VZr$_{2}$Hf$_{2}$N$_{5}$ (No. 166), S incorporated on the N sublattice (S$_{\mathrm{N}}$) (next to 3 Hf and 3 Zr), substitution level 1/20; DFT (PBEsol) (remark: doubtful: two programs disagree under PBEsol); net spin moment of the cell: 0.845 μB; largest spin moment on one atom: 1.199 μB
SrN$_{6}$ (No. 70), O incorporated on the N sublattice (ON) (3-fold site), substitution level 1/36; DFT (r2SCAN); net spin moment of the cell: 1 μB; largest spin moment on one atom: 0.203 μB
ZnMg$_{5}$O$_{6}$ (No. 164), neutral Mg vacancy (VMg) (site 2 of 3), 48-atom simulation cell; DFT (PBEsol) (remark: doubtful: the moment doesn't fit the electron count, so bands are partly filled on this k-mesh); net spin moment of the cell: 1.758 μB; largest spin moment on one atom: 0.243 μB
Co2FeAl (Fm-3m), Si substituting for Al, 1 in 8; DFT (r2SCAN); net spin moment of the cell: 41.01 μB; largest spin moment on one atom: 2.977 μB
scheelite VScO$_{4}$, neutral Sc vacancy (Vac$_{\mathrm{Sc}}$), 24-atom simulation cell; DFT (PBEsol); net spin moment of the cell: 3 μB; largest spin moment on one atom: 0.359 μB
MoCuO$_{4}$-III (No. 2), H incorporated on the O sublattice (HO) (next to 1 Cu and 2 Mo), doped with 12.5% hydrogen; DFT (r2SCAN) (remark: not the ground state); net spin moment of the cell: 1 μB; largest spin moment on one atom: 0.521 μB
In3Al5P8 (R3m), neutral P vacancy (site 3 of 8), 48-atom cell; DFT (PBEsol) (remark: doubtful: the moment doesn't fit the electron count, so bands are partly filled on this k-mesh); net spin moment of the cell: 0.851 μB; largest spin moment on one atom: 0.080 μB
Ti$_{3}$GeO$_{8}$ (No. 115), Ta incorporated on the Ti sublattice (TaTi) (site 1 of 2), substitution level 1/12; OFR2 (remark: doubtful: the moment doesn't fit the electron count, so bands are partly filled on this k-mesh); net spin moment of the cell: 0.553 μB; largest spin moment on one atom: 0.080 μB
SnGe$_{2}$Si$_{3}$N$_{8}$ (No. 6), neutral Ge vacancy (VGe) (site 2 of 2), 28-atom simulation cell; DFT (PBEsol) (remark: doubtful: the moment doesn't fit the electron count, so bands are partly filled on this k-mesh); net spin moment of the cell: 3.502 μB; largest spin moment on one atom: 0.719 μB
Sc2In3GaN6 (P3m1), Hg substituting for In (site 1 of 3), 1 in 9; DFT (r2SCAN); net spin moment of the cell: 1 μB; largest spin moment on one atom: 0.121 μB
Ca2Ta2O7 (Fd-3m), Fe substituting for Ta, 1 in 8; r2SCAN+rVV10; net spin moment of the cell: 3 μB; largest spin moment on one atom: 2.413 μB
Al$_{3}$InPSb$_{3}$ (No. 25), neutral Sb vacancy (VSb) (site 2 of 3), 32-atom simulation cell; PBEsol+D3; net spin moment of the cell: 0.926 μB; largest spin moment on one atom: 0.193 μB